Q: What does r2SCAN on HSE06 geometries give for vanadium at the Si position in orthorhombic Si₂N₂O (Cmc2₁) (q = 0, S = 1/2, approximately C1 symmetry)?
A: The net spin on all the N atoms is 0.00 electrons, the net spin on all the O atoms is 0.01 electrons, the net spin on all the Si atoms is 0.04 electrons and the net spin on all the V atoms is 0.95 electrons.

Task: estimate the r2SCAN on HSE06 geometries result for Os on Si's site in beta-Si3N4 (P63/m) (charge +2, spin 1, about Cs symmetry) (remark: the ground state is unsure).
Answer: net spin on all the N atoms 0.92 electrons, net spin on all the Os atoms 0.99 electrons and net spin on all the Si atoms 0.09 electrons